Calculated properties

## K4ZnPu3O12 [Im-3m]
r2SCAN results
saturation magnetisation μ_0M_s: 0.24 T

## orthorhombic V₃K₅F₁₄ [Cccm]
r2SCAN+U results
density-of-states mass of conduction electrons: 15 m_e
N_c at 300 K: 1.5e+21 per cm³
CB1–CB2 separation within the CBM spin channel: 0.20 eV
hole density-of-states effective mass: 19 m_e
effective DOS N_v (T = 300 K): 2e+21 per cm³
splitting between the top valence band and the next same-spin band: 0.01 eV

## BaAuSn2 [C2/c]
r2SCAN results
volume: 29 A^3/atom

## tetragonal Zn₂Pd₅Ca₂Sb [P4/mbm]
r2SCAN results
partial DOS of Ca 3d states at E_F per eV and Ca atom: 0.17
partial DOS of Pd 4d states at E_F per eV and Pd atom: 0.10
partial DOS of Zn 3d states at E_F per eV and Zn atom: 0.008
partial DOS of Sb 5s states at E_F per eV and Sb atom: 0.076
partial DOS of Sb 5p states at E_F per eV and Sb atom: 0.27

## monoclinic Cu(HSO₄)₂ (cupric bisulfate) [P2₁/c]
r2SCAN+U results
net spin moment: 0.1 μB per atom

## tetragonal Pt₃IrMg₄ [P4/mmm]
r2SCAN results
partial DOS of Ir 5d states at E_F per eV and Ir atom: 0.21
partial DOS of Pt 5d states at E_F per eV and Pt atom: 0.14

## tetragonal CuPdSi [P4/nmm]
r2SCAN results
width of the hyperbolic frequency range: 0.00 eV
average interband ε₂ between 800 and 2500 nm: 39

## C12H12CuN2O7S [P-1]
r2SCAN+rVV10 results
Bader partial charge averaged over N sites: -1.35 e
Bader partial charge averaged over H sites: 0.30 e
Bader partial charge averaged over Cu sites: 1.27 e
Bader partial charge averaged over C sites: 0.30 e
Bader partial charge averaged over O sites: -1.30 e
Bader partial charge averaged over S sites: 3.38 e

## monoclinic ordered Hf₁.₅Zr₀.₅N [C2/m]
r2SCAN results
absorptive part of the interband relative permittivity at 0.5 eV: 18
absorptive part of the interband relative permittivity at 0.75 eV: 19
absorptive part of the interband relative permittivity at 1 eV: 21
absorptive part of the interband relative permittivity at 1.25 eV: 20
absorptive part of the interband relative permittivity at 1.5 eV: 13
absorptive part of the interband relative permittivity at 2 eV: 15

## cubic PtBiS [P2₁3]
r2SCAN results
Re(ε) at 633 nm: 5.6
imaginary permittivity ε″ at 633 nm: 18

## trigonal Pt₂Rh₇ [P3̄1m]
r2SCAN results
average Bader volume of Rh: 13.7 Å³
average Bader volume of Pt: 15.5 Å³

## tetragonal Al₂Pt₂Ca [I4/mmm]
r2SCAN results
calculated band gap including spin-orbit coupling: 0.00 eV

## orthorhombic In₄Pt₂YCa [Amm2]
r2SCAN results
partial DOS of Ca 3d states at E_F per eV and Ca atom: 0.32
partial DOS of Y 4d states at E_F per eV and Y atom: 0.74
partial DOS of Pt 5d states at E_F per eV and Pt atom: 0.17
partial DOS of In 5s states at E_F per eV and In atom: 0.047
partial DOS of In 5p states at E_F per eV and In atom: 0.38

## monoclinic VTeF₂ [P2/c]
r2SCAN+U+rVV10 results
unscreened plasma frequency: 5.96 eV
RMS Fermi velocity: 11.4 ×10⁵ m/s
product of resistivity and mean free path: 19.0 ×10⁻¹⁶ Ω m²
ω_p,min: 0.71 eV
plasma frequency along the direction where it is highest: 7.65 eV
best-axis ρλ: 12.1 ×10⁻¹⁶ Ω m²

## tetragonal Cu₃BSe₄ [I4̄2m]
r2SCAN results
formation enthalpy: -0.2 eV per atom

## BaFe2Si2 [I4/mmm]
r2SCAN results
principal component of the electric field gradient at the barium site: -12.2 ×10²¹ V/m²
η of the EFG at Ba: 0.00
Ba NQCC (absolute value): 69.4 MHz
highest Ba NQR frequency: 34.7 MHz
principal component of the electric field gradient at the iron site: 5.90 ×10²¹ V/m²
η of the EFG at Fe: 0.10

## monoclinic Rh₂PdSe₄ [C2/m]
HSE06 results
calculated bandgap energy: 0.0 eV

## hexagonal SnV₄GeC₂ [P6̄m2]
r2SCAN results
worst-axis ρ_0λ: 31.9 ×10⁻¹⁶ Ω m²
transport spin polarisation: -1 %

## monoclinic AmBiO₃ [C2/m]
HSE06 results
calculated smallest valence-to-conduction band separation at the same k-point: 2.03 eV

## IrBr2Cl2 [P2/m]
r2SCAN+rVV10 results
Ir 5d PDOS per atom integrated over occupied states: 7.3
normalized first moment of the occupied Ir 5d projected density of states about E_F: -3.08 eV
Br 4p PDOS per atom integrated over occupied states: 5.1
normalized first moment of the occupied Br 4p projected density of states about E_F: -2.81 eV
Cl 3p PDOS per atom integrated over occupied states: 5.3
normalized first moment of the occupied Cl 3p projected density of states about E_F: -3.12 eV

## tetragonal Ni₂YbGe₂ [I4/mmm]
r2SCAN results
CIELAB lightness L*: 70
a* (CIELAB colour): 7
b* value: 4
CIELAB chroma C*: 8

## tetragonal Pt₅Co₃ [P4/mmm]
r2SCAN results
incompressibility: 239 GPa

## orthorhombic SrTl₂CsCl₅ [Immm]
r2SCAN+rVV10 results
volume: 36 A^3/atom

## monoclinic Sn₂Ru₂Y₂C [C2/m]
r2SCAN results
Fermi-level density of states g(E_F) in the presence of SOC: 0.52 per eV per atom

## cubic ScFeCa₃Si₃O₁₂ [Ia3̄]
HSE06 results
calculated bandgap energy: 4.1 eV

## orthorhombic AmAc₅ [Cmmm]
r2SCAN results
magnetic moment on the americium atom: 7.21 μ_B

## monoclinic Bi₄ScPaCa₂ [P2/m]
HSE06 results
calculated smallest valence-to-conduction band separation at the same k-point: 0.38 eV
calculated band gap including spin-orbit coupling: 0.00 eV

## Mg2In3Sn [Fmmm]
r2SCAN results
average Bader volume of Mg: 7.8 Å³
average Bader volume of In: 31.4 Å³
average Bader volume of Sn: 36.3 Å³

## tetragonal Sc₄Sb₂N [I4/mmm]
r2SCAN results
R(450 nm): 33 %
R(550 nm): 30 %
R(633 nm): 29 %
R(650 nm): 29 %

## B2 AuEr
r2SCAN results
average Bader volume of Er: 15.8 Å³
average Bader volume of Au: 28.4 Å³

## orthorhombic CdCuAgCl₄ [Imma]
HSE06 results
calculated smallest valence-to-conduction band separation at the same k-point: 2.11 eV
calculated band gap including spin-orbit coupling: 2.10 eV

## hexagonal In₃Pd₂IrY₃ [P6̄2m]
r2SCAN results
Y 4d PDOS per atom integrated over occupied states: 2.0
normalized first moment of the occupied Y 4d projected density of states about E_F: -2.33 eV
Ir 5d PDOS per atom integrated over occupied states: 8.1
normalized first moment of the occupied Ir 5d projected density of states about E_F: -2.36 eV
Pd 4d PDOS per atom integrated over occupied states: 9.3
normalized first moment of the occupied Pd 4d projected density of states about E_F: -3.37 eV